Computed values

compound  symmetry  functional  result
YRu2Si2  I4/mmm  r2SCAN  unscreened plasma energy of free electrons 4.67 eV; least unscreened plasma energy over polarisations 4.21 eV; lowest plasmon 18.24 eV; sunlight absorbed by an opaque piece 48 %; daylight through a 10 nm film 30 %; width of hyperbolic range 0.00 eV
NbRhPt3  Cmcm  r2SCAN  electrons per atom (filled shells, Nb 4d) 4.0; band centre from the Fermi level (filled shells, Nb 4d) -3.59 eV; electrons per atom (filled shells, Rh 4d) 8.3; band centre from the Fermi level (filled shells, Rh 4d) -2.84 eV; electrons per atom (filled shells, Pt 5d) 8.9; band centre from the Fermi level (filled shells, Pt 5d) -3.80 eV
BaInNdO4  P2_1/c  r2SCAN  electron mass (at 18° from [101]) 0.33 m_e; electron mass (at 13° from [10−1]) 0.40 m_e; electron mass (along b) 0.41 m_e
Au3La4Rh  Pmm2  r2SCAN  plasma frequency 3.65 eV; rms Fermi velocity 4.44 ×10⁵ m/s; resistivity times mean free path 17.3 ×10⁻¹⁶ Ω m²; lowest plasma frequency 2.70 eV; highest plasma frequency 4.12 eV; resistivity times mean free path along best axis 13.6 ×10⁻¹⁶ Ω m²